DFT results

When an O atom (bonded to 1 In and 2 Zn; 3.83 Å from the defect) at interstitial H (charge +1; as a hydroxyl; nearest metals Zn at 2.5 Å, Zn at 2.5 Å, Zn at 2.7 Å, Zn at 2.7 Å and In at 2.8 Å) in amorphous In-Zn oxide (In:Zn = 1:2) is calculated with DFT (r2SCAN) (remark: not checked against measurements; a learned potential made the glass; without the cell's charged background, about 0.2 eV higher per unit of positive charge; with the core hole its sign may differ), the O 1s XPS binding energy shift (initial-state approximation) referenced to the mean of all O sites in the defect-free film is -0.23 eV and the initial-state O 1s core-level binding energy shift relative to the same atom in the defect-free structure is 0.07 eV.